Simulation summary

crystal & space group & functional & V/N [Å^3/atom] \\
\hline
Ag$_{32}$Zr$_{8}$OSe$_{31}$ & Cm & HSEsol & 25.1 \\